DFT results

When CaMgInZn4 (I-4m2) is calculated with MS0 (remark: doubtful: it includes the strain energy of another functional's geometry), the CaMg2Zn4–CaIn2Zn4 mixing energy (I4/mmm endmembers as reference) is -31.62 meV/atom. We ran r²SCAN on Ca2Mg3InZn8 (P-4m2) and found that its CaMg2Zn4–CaIn2Zn4 mixing energy (I4/mmm endmembers as reference) is -32.01 meV/atom. When Ca2MgIn3Zn8 (P-4m2) is calculated with PET-MAD-S 1.6 (machine-learned potential) (remark: doubtful: the cell and its end members may not have kept one structure), the CaMg2Zn4–CaIn2Zn4 mixing energy (I4/mmm endmembers as reference) is -26.78 meV/atom.